DFT results

Crystal	Case	Method	Remark	log₁₀ of the uptake-rate ratio of TiN(100) to Si3N4 at 150 °C	log₁₀ of the uptake-rate ratio of TiN(100) to Si3N4 at 250 °C	log₁₀ of the uptake-rate ratio of TiN(100) to Si3N4 at 350 °C
bare TiN(100) versus amorphous Si3N4 with 4.3 NH2 and 4.3 NH per nm²	initial uptake of tricarbonyl(1,3-cyclohexadiene)ruthenium after the inhibitor acetylacetone (enol) (100 Pa; a full layer wherever it stays), precursor at 10 Pa	transition-state theory on optB88-vdW//r2SCAN+rVV10 (no better than guessing on published processes)	r2SCAN+rVV10 missed its lab check on sticking probabilities; first steps on ideal surfaces, not a film's selectivity; one patch of a glass that a learned potential made; the slab has a lower form; this approach missed its lab check on selectivity; uptake on TiN(100) may be too low	-27.7	-22.9	-19.7